Simulation summary

Calculations on the vacancy–N complex (V_O–N_O) in alpha-Al2O3 (charge 0, spin 1/2, about C1 symmetry, nucleus: O with 4 Al at 1.85 to 1.98 Å, 1.85 Å from the atom with the most spin) with DFT-HSE06 yield an isotropic ¹⁷O hyperfine coupling a of -15.3 MHz, an axial ¹⁷O hyperfine coupling b (A∥ = a + 2b) of -3.15 MHz, a quadrupole coupling eQVzz/h of ¹⁷O of 2.29 MHz, a field-gradient asymmetry η of 0.58, a net spin on the atom (in its Voronoi cell) of 0.023 electrons and a net s spin on the atom (in its PAW sphere) of 0.002 electrons.
Calculations on a Fe interstitial (Fe_i) in monoclinic HfO2 (P21/c, No. 14) (charge +2, spin 2, about Ci symmetry, nucleus: O with 4 Hf at 2.17 to 2.28 Å, 2.57 Å from the atom with the most spin, mean of 2 alike) with DD-PBE0 on HSE06 geometries yield an isotropic ¹⁷O hyperfine coupling a of -4.05 MHz, an axial ¹⁷O hyperfine coupling b (A∥ = a + 2b) of -1.47 MHz and a net spin on the atom (in its Voronoi cell) of 0.024 electrons.